| formula | space group | case | functional | remark | result |
|---|---|---|---|---|---|
| rhombohedral molybdenum(IV) sulfide | - | uniaxially strained by +1.5% along [11-20] | SevenNet-0+D3(BJ) (machine-learned potential) | - | energy relative to the unstrained cell 1.756 meV/atom; uniaxial stress, positive in tension 2.173 GPa |
| Ba₂CaB₂Te₂Se₄ | No. 2 | - | SevenNet-0+D3(BJ) (machine-learned potential) | - | shear modulus (Hill average) 10.96 GPa; Young's modulus (Hill average) 29.17 GPa; Poisson's ratio (Hill average) 0.330; longitudinal speed of sound in a polycrystal 3.010 km/s; transverse speed of sound in a polycrystal 1.516 km/s; elastic Debye temperature 165.3 K |
| aluminum thiophosphate | No. 82 | - | PET-OMAD-S+D3(BJ) (machine-learned potential) | - | lowest optical phonon at the zone centre (negative if imaginary) 110.5 cm⁻¹; mean lattice thermal conductivity at 300 K 5.135 W/(m K); lattice thermal conductivity across the c axis at 300 K 4.523 W/(m K); lattice thermal conductivity along the c axis at 300 K 6.360 W/(m K); mean lattice thermal conductivity at 300 K with a single isotope of each element 5.167 W/(m K) |
| gamma-molybdenum monocarbide | - | (10-10)-plane biaxial strain: +3%, cell clamped out of plane | HSE06 hybrid DFT | - | lowest optical phonon at the zone centre (negative if imaginary) 420.6 cm⁻¹ |
| ZrIrCu | Cmcm | at 5 GPa | SevenNet-0 (machine-learned potential) | without LO-TO splitting | highest zone-center phonon 208 cm-1 |
| NiBiTe | No. 31 | - | r2SCAN+rVV10 | - | formation energy -0.18 eV/atom |
| Mg3CdSe4 | Cmmm | - | r2SCAN meta-GGA | without LO-TO splitting | highest zone-center phonon 303 cm-1 |
| RbKP₂F₈ | No. 5 | - | AM05 | doubtful: it includes the strain energy of another functional's geometry | formation energy -2.48 eV/atom |
| Sc₄O₄IBr₃ | No. 8 | - | HSE06+D3(BJ) | - | calculated band gap 3.18 eV |
| Sn₂SiGe₂ | No. 160 | - | PET-OMat-S (machine-learned potential) | - | transverse speed of sound in a polycrystal 2.529 km/s; elastic Debye temperature 275.2 K |
| Mn4BC | I422 | - | SevenNet-l3i5 (machine-learned potential) | - | bulk modulus 217 GPa |
| NaAlSe₂ | No. 166 | - | PBEsol+D3 | - | formation energy -1.14 eV/atom |